Calculated properties

compound; symmetry; method; formation energy [eV atom⁻¹]; expt.
BiCuTe2; Pnma; r²SCAN+D4; -0.14; BiCuTe2 (phase not stated): formation enthalpy -61.3 kJ/mol (298 K, EMF)